Q: What does PET-OMat-S (machine-learned potential) give for Hg4MgSTe4 in I-4m2 (at a pressure of 1.5 GPa)?
A: The volume is 33 Å³/atom.